Simulation summary

The N interstitial in monoclinic gallium oxide (charge 0, 1 unpaired e⁻, defect conc. 1E20/cm³, temp. 300 K, BTE-RTA) was studied in r²SCAN + T-matrix and Boltzmann transport (remark: this method missed its lab check; leaves out scattering by the defect's spin or reorientation), where its vibrational frequency below which modes carry 50% of the phonon heat flux equals 2.1 THz and its phonon MFP at 50% thermal conductivity accumulation equals 87 nm.
Within PBEsol (partly with r²SCAN force constants) + T-matrix and Boltzmann transport, a Ca substitutional on C in 4H-silicon carbide in P63mc (4H, C(h) site, q = +2, Ca off-site after relaxation, no phonon-carrier scattering, n_def = 1e20 cm⁻³, T = 300 K, RTA) (remark: the same calculation in r2SCAN missed its lab check on dopants that give free carriers; the defect's scattering is probably a little low; may not be converged in the phonon mesh; rough, as its electronic state depends on the k-points) is found to have a vibrational frequency below which modes carry 50% of the phonon heat flux of 2.2 THz and a phonon MFP at 50% thermal conductivity accumulation of 1700 nm.